Calculated properties

orthorhombic Hf3GeN (Cmcm, #63) by r2SCAN+rVV10 → enthalpy of formation -1.27 eV/atom
orthorhombic Cs3InAs2 (Ibam, #72) by r2SCAN+rVV10 → enthalpy of formation -0.63 eV/atom
RbAlO2 (Fd-3m) by r2SCAN+rVV10 → enthalpy of formation -2.81 eV/atom
rhombohedral SrMnF6 (R-3m, #166) by r2SCAN → enthalpy of formation -3.33 eV/atom